First-principles data

F3 Fe1 (space group #163)
functional: r2SCAN+U
strain ε of the best symmetry-retaining coincidence lattice with Ni(111): 0.2 %
minimum matching area on Ni(111) within 2% lattice mismatch: 21 Å²
misfit strain for the best simple lattice match to Ni(111): 0.2 %